DFT results

| Compound | Space group | System | Functional | Result |
|---|---|---|---|---|
| ZnHgSeTe | #160 | -1% uniaxial deformation along [11-20] | DFT-PBE | strain energy per atom 0.433 meV atom⁻¹; uniaxial tensile stress (negative in compression) -0.472 GPa |
| SnHfO4 | #65 | -0.75% isotropic strain within the (001) plane | DFT-PBEsol | strain energy per atom 1.698 meV atom⁻¹; half-trace of the in-plane stress tensor (compression negative) -2.649 GPa |